scalar-relativistic CCSD(T) run on pair of neutral Ti and Pd atoms in vacuum, zero of energy at infinitely separated atoms, lowest electronic state obtained (remark: not checked against measurements; less sure, as one determinant describes the pair poorly) finished: interaction energy at a separation of 2 Å = -1.815 eV